Calculated properties

We ran PET-OMat-S (machine-learned potential) on ordered Rb0.5K0.5Sr0.5Ca0.5Sb (Pmm2, No. 25) and found that its mean atomic volume is 43.1 Å³ per atom.